Simulation summary

compound; symmetry; case; functional; remark; result
wurtzite AlN; -; tantalum substituting for aluminum (Ta_Al), charge +1, spin 1/2, about Cs symmetry, nucleus: Al with 4 N at 1.86 to 1.90 Å, 3.2 Å from the atom with the most spin, mean of 2 alike; r²SCAN on HSE06 geometries; the sign means little, as η is near 1; ²⁷Al quadrupolar coupling constant -3.53 MHz
α-Al2O3; R-3c; magnesium-yttrium pair (Mg_Al–Y_Al), charge +1, spin 1, about C1 symmetry, nucleus: Al with 6 O at 1.83 to 2.01 Å, 1.88 Å from the atom with the most spin; r²SCAN on HSE06 geometries; -; "²⁷Al quadrupolar coupling constant -2.54 MHz; N↑ − N↓ in the atom's Voronoi cell -0.008 electrons"